r²SCAN+rVV10 run on AlN(10-10) with 1 ML NH2 atop surface Al and 1 ML H atop surface N (one per site), band of the antisymmetric N-H stretch of NH2 bonded to Al (one mode per cell) at the reacting site after the step N-H* + Hf(NEtMe)4 → N-Hf(NEtMe)3* + HNEtMe, cell area 0.9 nm² (remark: noisy force constants; the product may have lower forms) finished: Cartesian interatomic force constant along the bond = 41.6 eV/Å²